DFT results

harmonic transition-state theory on rev-vdW-DF2 run on reaction RuHF4* + H* → RuF4* + H2* on the Al/Ru-terminated RuAl(110) surface (remark: this method missed its lab check on barriers; only an estimate, as no saddle converged) finished: log10 of the forward rate constant in site⁻¹ s⁻¹ at 200 °C and unit coverages = -0.3, log10 of the forward rate constant in site⁻¹ s⁻¹ at 300 °C and unit coverages = 2.1, log10 of the forward rate constant in site⁻¹ s⁻¹ at 400 °C and unit coverages = 3.9, log10 of the reverse rate constant in s⁻¹ at 300 °C, per site at unit coverages = -0.2
harmonic transition-state theory on RPBE//rev-vdW-DF2 run on the reaction RhCl(PF3)2* → Rh(PF3)2* + Cl* on Rh(111) precovered with 10.2 O per nm², 1.57 nm² cell (remark: the barrier may be too high, as the path starts above the reactants' lowest state; may be too fast, as any rise to the separated fragments isn't counted) finished: decadic logarithm of the forward rate coefficient in s⁻¹ at 200 °C = 5.8, decadic logarithm of the forward rate coefficient in s⁻¹ at 300 °C = 7.1, decadic logarithm of the forward rate coefficient in s⁻¹ at 400 °C = 8.0, log10 of the reactive sticking coefficient at 300 °C, neglecting site blocking by the layer = -11.4
harmonic transition-state theory on optB88-vdW//rev-vdW-DF2 run on HCHO(ads) → HCO(ads) + H(ads) on Mo(110) at a CH2CHCHCH2 precoverage of 1.8 nm⁻², 1.12 nm² cell (remark: the same calculation in rev-vdW-DF2 missed its lab check on clean surfaces' barriers; the layer has a lower arrangement that the search missed) finished: decadic logarithm of the forward rate coefficient in s⁻¹ at 200 °C = 9.7, decadic logarithm of the forward rate coefficient in s⁻¹ at 300 °C = 10.3, decadic logarithm of the forward rate coefficient in s⁻¹ at 400 °C = 10.8, log10 of the reverse rate constant in s⁻¹ at 300 °C, per site at unit coverages = 4.9
harmonic transition-state theory on RPBE//rev-vdW-DF2 run on splitting of surface-bound H2O into surface-bound OH and H on the ruthenium (10-15) surface already carrying 1.8 cyclopentadienyl ligands per square nanometer, 1.69 nm² cell finished: decadic logarithm of the forward rate coefficient in s⁻¹ at 200 °C = 6.7, decadic logarithm of the forward rate coefficient in s⁻¹ at 300 °C = 7.7, decadic logarithm of the forward rate coefficient in s⁻¹ at 400 °C = 8.4, log10 of the reverse rate constant in s⁻¹ at 300 °C, per site at unit coverages = -0.1